DFT results

trigonal Ga8Te2Se5S (P3m1) by PBE+D3(BJ) => unit-cell parameter a 3.836 angstrom, length of lattice vector c 32.09 angstrom, crystal density 5.034 g cm⁻³, average distance from each atom to its closest neighbor 2.482 angstrom, minimum first-shell coordination distance d_min of Ga 2.421 angstrom, longest Ga–X distance (X = first-shell neighbor) 2.617 angstrom
CuGa2SiN4 (P-6m2), +0.75% biaxial strain in the (0001) plane by GGA-PBEsol => unit-cell parameter a 3.213 angstrom, length of lattice vector c 9.301 angstrom, crystal density 5.733 g cm⁻³, average distance from each atom to its closest neighbor 1.902 angstrom, minimum first-shell coordination distance d_min of N 1.855 angstrom, longest N–X distance (X = first-shell neighbor) 1.951 angstrom
B3N2P (Cm), +2.4% uniaxial strain along [010] by GGA-PBEsol => unit-cell parameter a 10.16 angstrom, lattice parameter b 2.828 angstrom, length of lattice vector c 6.745 angstrom, crystal density 3.264 g cm⁻³, average distance from each atom to its closest neighbor 1.639 angstrom, minimum first-shell coordination distance d_min of B 1.538 angstrom
orthorhombic TbMnPt (Pmc2_1) by GGA-PBE => unit-cell parameter a 4.264 angstrom, lattice parameter b 8.080 angstrom, length of lattice vector c 6.988 angstrom